Simulation summary

RPBE//rev-vdW-DF2 predicts that CCCCC* → CCCC* + C* on Al/Co-terminated CoAl(110) (remark: not checked against measurements) has a reaction energy (each species adsorbed separately) of -0.23 eV.

RPBE//rev-vdW-DF2 gives the dissociation of adsorbed SiHCl into adsorbed SiH and Cl on the Co/Si-terminated CoSi2(110) surface (remark: not checked against measurements) a reaction energy (each species adsorbed separately) of -0.32 eV.

rev-vdW-DF2 gives the reaction Si2H6* → SiH3SiH2* + H* on Si-terminated tetragonal MoSi2(112) precovered with 3.6 (Cp) per nm² (1.65 nm² surface supercell) (remark: not checked against measurements; the search may have missed a lower arrangement of the layer) a reaction energy (each species adsorbed separately) of 0.10 eV.

optB88-vdW//rev-vdW-DF2 predicts that the dissociation of adsorbed HfNI2 into adsorbed HfI2 and N on Hf/N-terminated HfN(100) (remark: this method puts whole depositions too far uphill) has a reaction energy (each species adsorbed separately) of 2.48 eV.